Computed values

surface-fluorinated monoclinic HfO2(-111) (F areal density 18.3 nm⁻²), one impact of a neutral 25 eV Ar atom, incident at 55° from the normal, on a line that passes 1.61 Å from F 1.2 Å above the top and 1.79 Å from F 0.3 Å above the top, slab at 0 K by r2SCAN molecular dynamics (remark: not checked against measurements; one trajectory, not a mean) => reflected Ar kinetic energy 6.07 eV, retained energy fraction of reflected Ar 24.3 %, Ar reflection angle (from the surface normal) 16 deg, angular deflection of the scattered argon from its initial direction 116 deg
(100)-oriented Si slab with a 2×1 reconstruction and every dimer atom singly terminated by Br, one impact of a neutral 15 eV Ar atom, along the surface normal, aimed 0.1 Å off the midpoint of the widest opening between the top atoms, line of flight 1.90 Å from Si 1.2 Å down and 0.15 Å from Si 2.5 Å down from the top, substrate at 0 K by r2SCAN molecular dynamics (remark: not checked against measurements; the total energy wasn't well conserved; one trajectory, not a mean) => reflected Ar kinetic energy 0.52 eV, retained energy fraction of reflected Ar 3.5 %
ML MoS2, one impact of a neutral 50 eV Ar atom, approach at 75° from perpendicular, extrapolated incoming path passing two first-layer S atoms at 1.18 and 0.63 Å, target temperature 0 K by r2SCAN molecular dynamics (remark: not checked against measurements; one trajectory, not a mean) => reflected Ar kinetic energy 45.22 eV, retained energy fraction of reflected Ar 90.4 %, Ar reflection angle (from the surface normal) 73 deg, angular deflection of the scattered argon from its initial direction 32 deg
bare W(110) surface, one impact of a neutral 50 eV Ar atom, at normal incidence, lateral offsets 1.57 Å and 1.69 Å from two W atoms at the top, surface at 0 K by r2SCAN molecular dynamics (remark: one trajectory, not a mean) => reflected Ar kinetic energy 13.42 eV, retained energy fraction of reflected Ar 26.8 %, Ar reflection angle (from the surface normal) 7 deg, angular deflection of the scattered argon from its initial direction 173 deg
bare Cu(111) surface, one impact of a neutral 50 eV Ar atom, at normal incidence, lateral offsets 1.39 Å and 1.43 Å from two Cu atoms at the top, surface at 0 K by r2SCAN molecular dynamics (remark: one trajectory, not a mean) => reflected Ar kinetic energy 2.88 eV, retained energy fraction of reflected Ar 5.8 %, Ar reflection angle (from the surface normal) 4 deg, angular deflection of the scattered argon from its initial direction 176 deg
reconstructed clean β-Si3N4(0001), one impact of a neutral 25 eV Ar atom, perpendicular impact aimed 0.1 Å from the highest Si atom, trajectory 0.10 Å from an Si lying 0.6 Å below the top and 1.66 Å from an N at the top, slab temperature 0 K by r2SCAN molecular dynamics (remark: not checked against measurements; one trajectory, not a mean) => reflected Ar kinetic energy 2.31 eV, retained energy fraction of reflected Ar 9.2 %, Ar reflection angle (from the surface normal) 17 deg, angular deflection of the scattered argon from its initial direction 163 deg